Simulation summary

| Compound | Symmetry | System | Functional | Remark | Result |
|---|---|---|---|---|---|
| HfAl4CSe6 | F-43m | - | DFT (r2SCAN) | - | V/N 25 Å^3/atom |
| RuGa14SiN16 | Cm | - | hybrid DFT (HSE06) | - | calculated bandgap energy 1.2 eV |
| Ni3Na2O7 | P6_3/m | - | r2SCAN+U | - | bulk modulus B 99 GPa |
| CaZnAsN3 | Cc | - | hybrid DFT (HSE06) | - | E_f -0.3 eV/atom |
| BiBaRbTeO6 | F-43m | (111) surface plane | r2SCAN+rVV10 | may be polar | specific surface energy 1.4 J m⁻² |
| Sc4GeTe4 | C2/m | - | r2SCAN+rVV10 | - | elongation of the equilibrium morphology 1.15; flatness of the Wulff construction 1.43; percentage of total facet area from the dominant form in the equilibrium morphology 37 %; area-weighted mean surface energy from the Wulff construction 0.55 J m⁻²; 5 nm particle formation energy -1.209 eV/atom; Wadell sphericity of the Wulff polyhedron 0.83 |
| CuZn7Be7InS16 | R3m | - | DFT (r2SCAN) | - | magnetic moment per atom 0.0 μB per atom |
| MoTi15CuBi15O56 | P1 | - | DFT (r2SCAN) | - | V/N 13 Å^3/atom |
| SrTl4Te3 | I4/mcm | - | hybrid DFT (HSE06) | - | calculated bandgap energy 0.6 eV |
| BaAl2HfO6 | P-1 | - | DFT (r2SCAN) | - | E_f -3.5 eV/atom |
| Cs2Sc3O2N2 | P21/m | - | DFT (r2SCAN) | - | E_f -2.2 eV/atom |
| HgTa36Si17C18 | P-6m2 | - | DFT (r2SCAN) | - | V/N 14 Å^3/atom |
| Al3GaCs6As2Se6 | P2_1 | - | r2SCAN+rVV10 | - | E_f -1.2 eV/atom |
| Tc2TaHf | Fm-3m | - | DFT (r2SCAN) | - | G-modulus 103 GPa; modulus of elasticity 269 GPa |
| PdW4Mo3S14 | R3 | - | r2SCAN+rVV10 | - | mass per unit volume 6.38 g/cm3; E_hull (compound itself excluded from the hull) 53 meV per atom; cohesive energy Ec 5.36 eV/atom |
| IrBi2 | P21/c | (010) surface | DFT (r2SCAN) | - | work function 4.3 eV |
| CsThSbTe | R3m | - | r2SCAN+rVV10 | - | magnetic moment per atom 0.0 μB per atom |
| Be3Cu2O5 | I-4m2 | - | r2SCAN+U | - | calculated lowest direct bandgap 1.50 eV |
| In6Pd5Ni13N4 | P4/mmm | - | DFT (r2SCAN) | - | bulk modulus B 182 GPa |
| chalcopyrite MgGeSb2 | - | (110) surface plane | r2SCAN+rVV10 | - | specific surface energy 0.6 J m⁻² |
| TbGeSe3 | P2_1/c | (100) surface plane | r2SCAN+D4 | 4f levels left out | valence band maximum below the vacuum level 5.9 eV |
| PtNiFe | Imm2 | - | DFT (r2SCAN) | - | mass per unit volume 13.39 g/cm3; E_hull (compound itself excluded from the hull) 46 meV per atom; cohesive energy Ec 5.23 eV/atom; density of states at the Fermi level 0.53 per eV per atom |
| low-temperature phase MnBi | P63/mmc | (21-30) surface | r2SCAN+rVV10 | - | specific surface energy 0.9 J m⁻² |
| Li4CaO3 | R-3m | - | DFT (r2SCAN) | - | r2SCAN electronic dielectric constant 3.00 |
| ReTlO3 | C2/c | (100) surface plane | DFT (r2SCAN) | - | specific surface energy 0.1 J m⁻² |
| AlAc3Te6 | Cmc2_1 | Sb-on-Te substitution | r2SCAN, against HSE06's band edges | - | EA − EV of the dopant 0.61 eV; depth of the deepest CTL from the closest band edge 0.61 eV |
| Pt23Co4 | P-31m | - | DFT (r2SCAN) | the magnetic order is undecided | largest local moment 2.26 μ_B; magnetization 0.00 T; absolute spin polarisation at the Fermi level 0.00 %; min(E_non-FM) − EFM -2 meV per magnetic atom |
| InBiY2O7 | P-1 | - | DFT (r2SCAN) | - | V/N 13 Å^3/atom |
| perovskite PbCaO3 | - | - | hybrid DFT (HSE06) | - | E_f -1.7 eV/atom |
| SnNi6W | P2_1/m | - | DFT (r2SCAN) | - | E_hull (compound itself excluded from the hull) 31 meV per atom; density of states at the Fermi level 0.56 per eV per atom |
| Cu2Ba2O3 | C2/m | - | DFT (r2SCAN) | - | elongation of the equilibrium morphology 1.48; flatness of the Wulff construction 1.04; percentage of total facet area from the dominant form in the equilibrium morphology 56 %; area-weighted mean surface energy from the Wulff construction 0.47 J m⁻²; 5 nm particle formation energy -1.749 eV/atom; Wadell sphericity of the Wulff polyhedron 0.87 |
| rhombohedral WS2 | - | - | vdW-DF3-opt2 | - | exfoliation energy per unit area 23.5 meV/Å² |